DFT results

NiFe$_{2}$ (Immm, orthorhombic) by DFT (r2SCAN) -> shear modulus 75 GPa, tensile modulus 198 GPa
NiK$_{2}$F$_{5}$ (Pnma, orthorhombic) by r2SCAN+U -> shear modulus 23 GPa, tensile modulus 60 GPa
Hf$_{3}$Te$_{2}$Se$_{4}$ (P31m, trigonal) by r2SCAN+rVV10 -> shear modulus 23 GPa, tensile modulus 55 GPa
WYN$_{3}$ (C2/c, monoclinic) by DFT (r2SCAN) -> shear modulus 47 GPa, tensile modulus 117 GPa